At the HSEsol level, the (100) surface of MgAg2SiS4 in I-42m (5.5 Å film) shows an ionization potential (IP) of 6.54 eV.
According to DFT-r2SCAN, indium-site aluminum in tetragonal Ca2 In1 Ir1 N1 in P4/mmm (1 in 6) has an a-axis length of 5.105 Å, a lattice constant c of 3.796 Å, a mean distance between the dopant and its 8 nearest neighbours of 3.154 Å and a volumetric strain based on volume per atom of -0.591 %.
At the DFT-PBEsol level, W2AlInO8 in Cm shows a WAlO4–WInO4 mixing energy (C2/m endmembers as reference) of 15.62 meV atom⁻¹.
According to DFT-HSE06, neutral copper in an interstitial position in monoclinic Ag2 Hg1 Se2 Si1 Te2 in C2 (32-atom cell, from the pure elements) (remark: doubtful: it includes the strain energy of another functional's geometry) has a formation enthalpy of 1.10 eV.
At the r²SCAN+D3(BJ) level, a free-standing 2D crystal of monoclinic Ga3 In3 S2 Te4 in Cm (1 layer) shows an ionization potential (IP) of 5.55 eV.
According to DFT-r2SCAN, gallium-site silicon (site 1 of 2) in monoclinic Al2 Ga2 In1 Sb5 in Cm (1 in 6) has an a-axis length of 14.61 Å, a b lattice parameter of 4.438 Å, a lattice constant c of 10.81 Å, a mean distance between the dopant and its 4 nearest neighbours of 2.641 Å and a volumetric strain based on volume per atom of 0.856 %.
At the HISS level, Zn substituting for Ni in PtNiCu2 in I4/mmm (1 in 8) shows a D(E) averaged from about 0.4 eV below to about 0.4 eV above EF of 0.404 states/eV per atom.
According to DFT (LDA), monoclinic Ag7 Au2 Ga2(1 1 0) surface in C2/m (9.3 Å film) has a calculated energy band gap of 0.00 eV.
According to DFT-r2SCAN, a neutral vacancy on the palladium sublattice in tetragonal Mn3 Pd4 Zn1 in I4/mmm (32-atom cell) has a mean outward relaxation of the nearest neighbours around the defect of -0.032 Å and a maximum displacement of a host atom from its unrelaxed position of 0.091 Å.
At the MACE-MPA-0 (machine-learned potential) level, monoclinic As1 Sb5 Y6 in C2/m shows a formation enthalpy of -1.22 eV atom⁻¹.
According to DFT-PBEsol, MgCu5 in C2/m has a D(E) averaged from about 0.2 eV below to about 0.2 eV above EF of 0.316 states/eV per atom.
According to DFT-PBEsol, a neutral vacancy on the platinum sublattice (site 3 of 5) in tetragonal Cr1 Pt14 Rh1 in P4/mmm (32-atom cell) has a D(E) averaged from about 0.4 eV below to about 0.4 eV above EF of 1.389 states/eV per atom, a spin polarisation of the electronic states near the Fermi level of 13.04 % and a largest local magnetic moment (spin contribution) of 2.549 Bohr magnetons.